{"formula": "In4SbTe3 (100)", "sg": "I4/mmm, No. 139", "case": "12.3 Å thick layer", "xc": "HSE06", "calculated VBM–CBM gap [eV]": 0.00}
{"formula": "Cu5Mg4Zn (110)", "sg": "P4/mmm, No. 123", "case": "6.5 Å thick layer", "xc": "PBEsol", "calculated VBM–CBM gap [eV]": 0.00}
{"formula": "La3SrZn2 (101)", "sg": "P4/mmm, No. 123", "case": "14.5 Å thick layer", "xc": "HSE06", "calculated VBM–CBM gap [eV]": 0.00}
{"formula": "CdHg2ZnS4", "sg": "P3m1", "xc": "GAM", "calculated VBM–CBM gap [eV]": 0.65}
{"formula": "Al2As8BiIn8Sb", "sg": "Pm, No. 6", "xc": "r2SCAN", "calculated VBM–CBM gap [eV]": 0.00}
{"formula": "NO3SbSr2", "sg": "Cmcm, No. 63", "xc": "PBE0-1/3", "calculated VBM–CBM gap [eV]": 3.35}
{"formula": "ScBN2", "sg": "P3m1", "case": "(11-20) surface, 4.6 Å film", "xc": "GW (G0W0@r²SCAN)", "calculated VBM–CBM gap [eV]": 2.92}
{"formula": "calcium metagermanate perovskite (001)", "sg": "Pnma, No. 62", "case": "7.9 Å thick layer", "xc": "SCAN+rVV10", "calculated VBM–CBM gap [eV]": 2.02}
{"formula": "IrNbSr (100)", "sg": "P4/nmm, No. 129", "case": "9.1 Å thick layer", "xc": "r²SCAN+D3(BJ)", "calculated VBM–CBM gap [eV]": 0.00}
{"formula": "AlPPt5", "sg": "P4/mmm, No. 123", "xc": "mBEEF", "calculated VBM–CBM gap [eV]": 0.00}
{"formula": "Cu3Ni2Pt (11-20)", "sg": "P-6m2, No. 187", "case": "7.7 Å thick layer", "xc": "HSE06", "calculated VBM–CBM gap [eV]": 0.00}
{"formula": "wurtzite mercury sulfide", "sg": "P63mc, No. 186", "xc": "vdW-DF2", "calculated VBM–CBM gap [eV]": 0.00, "lab value": "HgS (P3121): band gap = 2.1 eV (red form)"}
{"formula": "CsPdTe (010)", "sg": "C2/m, No. 12", "case": "4.6 Å thick layer", "xc": "PBEsol", "calculated VBM–CBM gap [eV]": 0.20}
{"formula": "HgS3TeZn3 (11-20)", "sg": "P3m1, No. 156", "case": "4.0 Å thick layer", "xc": "PBEsol", "calculated VBM–CBM gap [eV]": 2.37}
{"formula": "GaRh2SnTa8", "sg": "P422, No. 89", "xc": "r²SCAN+rVV10", "calculated VBM–CBM gap [eV]": 0.00}
{"formula": "Pd4PtTa2 (100)", "sg": "C2/m, No. 12", "case": "13.3 Å thick layer", "xc": "HSE06", "calculated VBM–CBM gap [eV]": 0.00}